DFT results

Calculations on the band of the Si-O stretch of O bonded to Hf and Si (the lower in wavenumber of 2 such; one mode per cell) at the reacting site after the step O-H* + O-Hf(OH)3* → (O)2Hf(OH)2* + H2O (earlier: HfCl4 binds at O-H and loses Cl as HCl, then H2O replaces the grafted group's Cl with OH, releasing HCl (three times)) on a-SiO<sub>2</sub> terminated by OH at an areal density of 4.1 nm⁻² (supercell cross-section 1.5 nm²) with rev-vdW-DF2 (remark: such values missed their lab check in r2SCAN+rVV10; one small patch, and a learned potential made the glass; the product may have lower forms) yield a harmonic wavenumber of 959 cm-1.